Computed values

| formula | space group | method | calculated E_g [eV] |
|---|---|---|---|
| GaRuCa4 | C2/c, no. 15 | r2SCAN | 0.00 |